First-principles data

Compound & Space group & System & Functional & Remark & Workfunction [eV] \\
\hline
Ti8C2N (001) surface & C2/m & d_slab = 13.4 Å & AM05 & - & 3.64 \\
Nb2CN (11-20) surface & P-6m2 & d_slab = 6.0 Å & HSE06 hybrid DFT & - & 3.93 \\
FeMnS3 (010) surface & P21/m & d_slab = 6.5 Å & HSEsol & doubtful: this k-mesh is coarse for a metal & 5.69 \\
Zr4CSb2As & - & (11-20) slab, ca. 7 Å thick, outermost antimony exchanged for bismuth & HSE06 hybrid DFT & - & 3.99 \\
TiHf3S4Se4 & - & chlorine on the sulfur site (Cl_{S}) (site 4 of 4) in a sheet, 1 in every 12 substituted & DFT (PBEsol) & doubtful & 5.21 \\
NbNi4 & Imma & (001) surface, 12.2 Å film & BEEF-vdW & - & 4.98 \\
In6Ti5Hf (001) surface & Immm & d_slab = 12.6 Å & optB88-vdW & - & 4.24 \\
Al2Pt5Y (100) surface & I4/mmm & d_slab = 8.1 Å & optB88-vdW & - & 4.60 \\